DFT results

When WO3 (space group P212121) is calculated with r2SCAN (remark: without LO-TO splitting), the maximum zone-center phonon frequency (no LO-TO splitting) is 1005 1/cm.
We ran r2SCAN on IrLiSe2 (space group P-3m1) (remark: without LO-TO splitting) and found that its maximum zone-center phonon frequency (no LO-TO splitting) is 284 1/cm.
When CsAlF4 (cesium tetrafluoroaluminate) (space group P-62m) is calculated with r2SCAN (remark: without LO-TO splitting), the maximum zone-center phonon frequency (no LO-TO splitting) is 696 1/cm.
We ran r²SCAN+rVV10 on AlOsC5N5 (space group Imm2) (remark: without LO-TO splitting) and found that its maximum zone-center phonon frequency (no LO-TO splitting) is 2246 1/cm.
We ran r²SCAN+rVV10 on Ge23Si4 (space group Fd-3m) (remark: without LO-TO splitting) and found that its maximum zone-center phonon frequency (no LO-TO splitting) is 401 1/cm.
When TaOI2 (space group C2/m) is calculated with r²SCAN+rVV10 (remark: without LO-TO splitting), the maximum zone-center phonon frequency (no LO-TO splitting) is 401 1/cm.
We ran r2SCAN on BaB2O3F2 (space group P31m) (remark: without LO-TO splitting) and found that its maximum zone-center phonon frequency (no LO-TO splitting) is 1043 1/cm.
We ran r2SCAN on Ti2Ca5Sb6 (space group Pbam) (remark: without LO-TO splitting) and found that its maximum zone-center phonon frequency (no LO-TO splitting) is 287 1/cm.
We ran r²SCAN+rVV10 on ScTeCl (space group Pmmn) (remark: without LO-TO splitting) and found that its maximum zone-center phonon frequency (no LO-TO splitting) is 297 1/cm.
We ran r²SCAN+rVV10 on spinel CdLu2S4 (remark: without LO-TO splitting) and found that its maximum zone-center phonon frequency (no LO-TO splitting) is 355 1/cm.
We ran r²SCAN+rVV10 on TlCl (thallium chloride) (space group Cmcm) (remark: without LO-TO splitting) and found that its maximum zone-center phonon frequency (no LO-TO splitting) is 112 1/cm.
When Pb2GeF8 (space group C2/m) is calculated with r2SCAN (remark: without LO-TO splitting), the maximum zone-center phonon frequency (no LO-TO splitting) is 637 1/cm.